First-principles data

Au1 Cl1 Rb2 (Cmcm), +2.4% [010] uniaxial strain, lateral dimensions fixed
functional: TM
E(ε) − E(0): 1.618 meV per atom
applied uniaxial stress (σ > 0 for tension): 0.629 GPa

chalcopyrite CuBS₂, -0.5% axial strain in the [110] direction
functional: DFT (PBEsol)
E(ε) − E(0): 0.209 meV per atom
applied uniaxial stress (σ > 0 for tension): -0.977 GPa

Mg4 S1 Se3 (Pm3̄m), -1.6% axial strain in the [110] direction
functional: optPBE-vdW
E(ε) − E(0): 1.877 meV per atom
applied uniaxial stress (σ > 0 for tension): -1.855 GPa

BeTe (F-43m), +1% uniaxial strain along [001]
functional: DFT (r2SCAN)
E(ε) − E(0): 0.563 meV per atom
applied uniaxial stress (σ > 0 for tension): 0.809 GPa

Co1 Ga2 Nb1 (P4/mmm), -3% axial strain in the [100] direction
functional: HSE12s
remark: doubtful
E(ε) − E(0): 7.122 meV per atom
applied uniaxial stress (σ > 0 for tension): -4.145 GPa

TiP2O6F2 (P-3m1), -0.75% biaxial strain in the (0001) plane
functional: r2SCAN+D3(BJ)
E(ε) − E(0): 1.167 meV per atom
direction-averaged in-plane stress σip (positive for tension): -1.981 GPa

InGaPAs (R3m), -4.5% biaxial strain in the (0001) plane
functional: DFT (r2SCAN)
E(ε) − E(0): 49.87 meV per atom
direction-averaged in-plane stress σip (positive for tension): -7.820 GPa

elpasolite-type Cs₂NaAlF₆, under biaxial strain of +1% in the (001) plane
functional: DFT (r2SCAN)
E(ε) − E(0): 0.421 meV per atom
direction-averaged in-plane stress σip (positive for tension): 0.425 GPa

Ga7AlN5As3 (P3m1), -1.5% biaxial strain in the (0001) plane
functional: SevenNet-0 (machine-learned potential)
E(ε) − E(0): 2.171 meV per atom
direction-averaged in-plane stress σip (positive for tension): -1.473 GPa

As1 Ba1 Br1 Mg1 (P4/nmm), under biaxial strain of -1% in the (110) plane
functional: DFT (PBEsol)
E(ε) − E(0): 1.312 meV per atom
direction-averaged in-plane stress σip (positive for tension): -0.756 GPa

Ga1 Nb1 O4 (C2/m), under biaxial strain of +4.5% in the (010) plane
functional: r2SCAN+rVV10
E(ε) − E(0): 41.65 meV per atom
direction-averaged in-plane stress σip (positive for tension): 10.45 GPa

As1 Ga2 Sb1 (Cm), +1.5% axial strain in the [100] direction
functional: PET-OMat-S (machine-learned potential)
E(ε) − E(0): 1.747 meV per atom
applied uniaxial stress (σ > 0 for tension): 1.393 GPa

AlBAsSb (Pmm2), +0.5% biaxial strain in the (001) plane
functional: PET-MAD-S 1.6 (machine-learned potential)
E(ε) − E(0): 0.401 meV per atom
direction-averaged in-plane stress σip (positive for tension): 0.620 GPa

GeSi7 (P-4m2), -1.5% uniaxial strain along [001]
functional: DFT (PBEsol)
E(ε) − E(0): 1.663 meV per atom
applied uniaxial stress (σ > 0 for tension): -1.723 GPa

scheelite-type SrWO₄, +1.6% axial strain in the [110] direction
functional: DFT (r2SCAN)
E(ε) − E(0): 1.145 meV per atom
applied uniaxial stress (σ > 0 for tension): 1.543 GPa

In3GaN2As2 (Cm), -1% biaxial strain in the (010) plane
functional: GAM
E(ε) − E(0): 1.969 meV per atom
direction-averaged in-plane stress σip (positive for tension): -1.382 GPa

high-pressure clinoenstatite (MgSiO₃) (C2/c), under biaxial strain of -0.75% in the (001) plane
functional: PET-OMat-S (machine-learned potential)
E(ε) − E(0): 0.704 meV per atom
direction-averaged in-plane stress σip (positive for tension): -1.465 GPa

Te1 Zn1 (F4̄3m), -1.2% axial strain in the [110] direction
functional: CHGNet 0.3.0+D3(BJ) (machine-learned potential)
E(ε) − E(0): 0.156 meV per atom
applied uniaxial stress (σ > 0 for tension): -0.150 GPa

Ba2SrCaS4 (P2/m), +0.75% uniaxial strain along [100]
functional: DFT (PBEsol)
E(ε) − E(0): 0.316 meV per atom
applied uniaxial stress (σ > 0 for tension): 0.483 GPa

As1 In4 P1 Sb2 (I4̄), +2% [001] uniaxial strain, lateral dimensions fixed
functional: Hartree-Fock
E(ε) − E(0): 4.130 meV per atom
applied uniaxial stress (σ > 0 for tension): 2.055 GPa

Cu2CdSiSe4 (Pmn21), +2.25% shear strain between [100] and [001]
functional: DFT (PBEsol)
E(ε) − E(0): 0.768 meV per atom
τ: 0.499 GPa

15R-SiC, under biaxial strain of -0.8% in the (112̄0) plane
functional: Tersoff (force field)
E(ε) − E(0): 2.365 meV per atom
direction-averaged in-plane stress σip (positive for tension): -4.764 GPa

Cs3K2AuSb2 (R-3m), +2.4% biaxial strain in the (0001) plane
functional: optB88-vdW
E(ε) − E(0): 5.881 meV per atom
direction-averaged in-plane stress σip (positive for tension): 0.891 GPa

Cs2K2ZnP2 (R-3m), -0.75% biaxial strain in the (11-20) plane
functional: PET-MAD-S 1.6 (machine-learned potential)
E(ε) − E(0): 0.441 meV per atom
direction-averaged in-plane stress σip (positive for tension): -0.253 GPa